Formula & Space group & Case & experiment & Theory & Remark & Result \\
\hline
Cl4 O1 W1 & I4 & - & formation enthalpy = -671.1 kJ/mol (298.15 K) & vdW-DF-cx & - & formation energy -1.58 eV per atom \\
ordered Ba0.25Sr0.5Ca0.25Te & P2/m & biaxially strained by +1% in the (100) plane, cell otherwise fixed & - & DFT-PBEsol & - & lowest optical phonon at the zone centre (negative if imaginary) 45.44 cm⁻¹; mean electronic relative permittivity 6.346; long-wavelength refractive index (mean over directions) 2.519 \\
Ga1 Ir2 Mn1 & P4/mmm & at the lattice parameters of Ir2ZnGa & - & LDA (VWN) & - & density of states within about 0.2 eV of the Fermi level 0.680 states/eV per atom; mean Fermi velocity 2.788 10⁵ m/s; spin polarisation near the Fermi level 83.87 %; largest spin moment on one atom 3.451 μB \\
ordered WS1.25Se0.75 & P3m1 & under 1 GPa pressure & - & CHGNet 0.3.0+D3(BJ) (machine-learned potential) & without LO-TO splitting & highest zone-center phonon frequency 435 cm⁻¹ \\